Calculated properties

hydroxylated monoclinic HfO2(-111), with 2.3 terminal OH and 2.3 bridging OH per nm², surface Hf atom (bonded to 6 O, and to Cl of the adsorbate; 1.9 Å below the adsorbate-free surface's top heavy atom) beside intact adsorbed Cl2, coverage 0.76 per nm² | r2SCAN ΔSCF on r2SCAN+rVV10 geometries (remark: its lab check passed, but had no case like this; less sure for a transition metal in a compound) | core-level Hf 4f7/2 binding-energy shift (relative to the substrate's own line): 0.19 eV | initial-state part of the Hf 4f7/2 shift (relative to the substrate's own line): 0.14 eV | final-state (screening) part of the Hf 4f7/2 shift (relative to the substrate's own line): 0.05 eV